{"formula": "hydroxylated monoclinic HfO2(-111), with 2.3 terminal OH, 2.3 bridging OH and 2.3 H2O per nm²", "case": "surface Hf atom (bonded to 7 O, and to F of the adsorbate; 2.4 Å below the adsorbate-free surface's top heavy atom) beside reacted XeF2 (split into Xe (with no bond to the surface) and 2 × F (on Hf)), coverage 0.76 per nm²", "xc": "PBEsol ΔSCF on r2SCAN+rVV10 geometries", "remark": "its lab check passed, but had no case like this; other products may be lower; less sure for a transition metal in a compound", "hafnium 4f7/2 core-electron binding energy shift (ΔCEBE) from the same level in the substrate [eV]": 0.49}
{"formula": "bare monoclinic ZrO2(-111)", "case": "Hf atom (in C4H12HfN2; bonded to 2 N, and to 3 O of the surface) of the adsorbed product of the step Hf(NMe2)3* → Hf(NMe2)2* + NMe2* (earlier: Hf(NMe2)4 dissociates at its bond to NMe2), coverage 0.75 per nm²", "xc": "PBEsol ΔSCF on r2SCAN+rVV10 geometries", "remark": "not checked against measurements; the product may have lower forms; less sure for a transition metal in a compound", "Hf 4f7/2 core-level shift referenced to Hf bound to 4 N in gaseous TDMAH [eV]": 1.47}
{"formula": "zinc-blende ZnS(110) at 1 ML H2S (one per top Zn), a third of it split into SH and H", "case": "Hf atom (in Cl4Hf; bonded to 4 Cl, and to 2 S of the surface) of reacted HfCl4 (turned into Cl4H2HfS (with H2S from the slab, on S and Zn)), coverage 0.82 per nm²", "xc": "PBEsol ΔSCF on r2SCAN+rVV10 geometries", "remark": "not checked against measurements; the surface is metastable, as it has a lower form; other products may be lower; less sure, as electrons probably drifted into a level that the hole pulls down; less sure for a transition metal in a compound", "EB(Hf 4f7/2) − EB(Hf 4f7/2 of Hf bonded to 4 Cl in gas-phase HfCl4) [eV]": -2.21}
{"formula": "germanium (100) surface in the 2×1 reconstruction with one hydrogen atom bonded to each dimer atom", "case": "Hf atom (bonded to 4 Cl and H) of intact adsorbed HfCl4, coverage 0.78 per nm²", "xc": "PBEsol ΔSCF on r2SCAN+rVV10 geometries", "remark": "not checked against measurements; less sure, as electrons probably drifted into a level that the hole pulls down; less sure for a transition metal in a compound", "EB(Hf 4f7/2) − EB(Hf 4f7/2 of Hf bonded to 4 Cl in gas-phase HfCl4) [eV]": -2.04}
{"formula": "hydroxyl-terminated α-Al2O3(0001) at a bridging OH coverage of 15.3 nm⁻²", "case": "Hf atom (in Cl2Hf; bonded to 2 Cl, and to 3 O of the surface) of the adsorbed product of the step O-H* + O-HfCl3* → (O)2HfCl2* + HCl (earlier: HfCl4 binds at O-H and loses Cl as HCl), coverage 0.73 per nm²", "xc": "r2SCAN ΔSCF on r2SCAN+rVV10 geometries", "remark": "not checked against measurements; the product may have lower forms; less sure for a transition metal in a compound", "EB(Hf 4f7/2) − EB(Hf 4f7/2 of Hf bonded to 4 Cl in gas-phase HfCl4) [eV]": -3.57, "ΔBE_initial(Hf 4f7/2) vs. Hf bonded to 4 Cl in HfCl4(g) [eV]": -2.78, "core-hole screening part of the Hf 4f7/2 CLS relative to Hf coordinated to 4 Cl in an isolated HfCl4 molecule [eV]": -0.79}
{"formula": "(0001) face of beta-Si3N4 bearing 6.0 NH2 and 6.0 NH species per square nanometre", "case": "Hf atom (in a molecule with no bond to the surface; bonded to 4 N) of intact adsorbed Hf(NEtMe)4, coverage 0.67 per nm²", "xc": "r2SCAN ΔSCF on r2SCAN+rVV10 geometries", "remark": "not checked against measurements; less sure for a transition metal in a compound", "ΔEB(Hf 4f7/2) relative to Hf with 4 N nearest neighbors in gas-phase Hf(NEtMe)4 [eV]": -0.47, "initial-state contribution to the Hf 4f7/2 core-level shift relative to Hf bonded to 4 N in gaseous Hf(NEtMe)4 [eV]": 0.25, "core-hole screening contribution to the Hf 4f7/2 BE shift, referenced to Hf bonded to 4 N in gaseous tetrakis(ethylmethylamino)hafnium [eV]": -0.72}
{"formula": "adsorbate-free Co(0001)", "case": "Hf atom (bonded to 4 F, and to 2 Co of the surface) of intact adsorbed HfF4, coverage 1.19 per nm²", "xc": "PBEsol ΔSCF on r2SCAN+rVV10 geometries", "remark": "not checked against measurements; less sure for a transition metal in a compound", "XPS chemical shift of Hf 4f7/2 vs. Hf bonded to 4 F in HfF4(g) (adsorbate-free surface work function added) [eV]": -3.65}
{"formula": "α-cristobalite SiO2(101) with 4.9 single silanols per nm²", "case": "Hf atom (in C4H11HfO2; bonded to H and 2 O, and to 2 O of the surface) of the adsorbed product of the step O-Hf(OEt)3* → O-HfH(OEt)2* + MeCH=O (earlier: Hf(OEt)4 monomer binds at O-H and loses OEt as EtOH), coverage 0.61 per nm²", "xc": "PBEsol ΔSCF on r2SCAN+rVV10 geometries", "remark": "not checked against measurements; the product may have lower forms; less sure for a transition metal in a compound", "core-level Hf 4f7/2 binding-energy shift (relative to Hf bonded to 4 O in gaseous Hf(OEt)4) [eV]": 0.50}
{"formula": "amorphous InGaZnO4 with 6.9 OH per nm²", "case": "Hf atom (in C6H16HfN2; bonded to 2 N, and to 3 O of the surface) of the adsorbed product of the step O-H* + O-Hf(NEtMe)3* → (O)2Hf(NEtMe)2* + HNEtMe (earlier: Hf(NEtMe)4 binds at O-H and loses NEtMe as HNEtMe), coverage 0.86 per nm²", "xc": "PBEsol ΔSCF on r2SCAN+rVV10 geometries", "remark": "not checked against measurements; one small patch, and a learned potential made the glass; the surface is metastable, as it has a lower form; the product may have lower forms; less sure for a transition metal in a compound", "ΔEB(Hf 4f7/2) relative to Hf with 4 N nearest neighbors in gas-phase Hf(NEtMe)4 [eV]": 0.45}